DFT results

1. surface reaction between Al(CH3)3Cl* and RuCl(CO)3* giving Ru(CH3)Cl(CO)3* and Al(CH3)2Cl* on ruthenium (0001): harmonic transition-state theory on RPBE//rev-vdW-DF2 (remark: a bond is so stretched that an adsorbate may be little more than its pieces; close to its periodic image, so may depend on the cell's size; the barrier may be far too high, as the path may not begin at the reactant's lowest pose; the path may not begin at the reactant's pose; only an estimate, as no saddle converged) log10 of the forward rate constant in s⁻¹ (200 °C, per site at unit coverages) -8.6, log10 of the forward rate constant in s⁻¹ (300 °C, per site at unit coverages) -4.6, log10 of the forward rate constant in s⁻¹ (400 °C, per site at unit coverages) -1.7
2. the reaction MoO(OH)* → MoO* + OH* on Mo(110): harmonic transition-state theory on optB88-vdW//rev-vdW-DF2 (remark: the same calculation in rev-vdW-DF2 missed its lab check on barriers) log10 of the forward rate constant in s⁻¹ (200 °C) 7.8, log10 of the forward rate constant in s⁻¹ (300 °C) 8.7, log10 of the forward rate constant in s⁻¹ (400 °C) 9.4, log10 of the backward rate constant in s⁻¹ (300 °C, per site at unit coverages) 10.1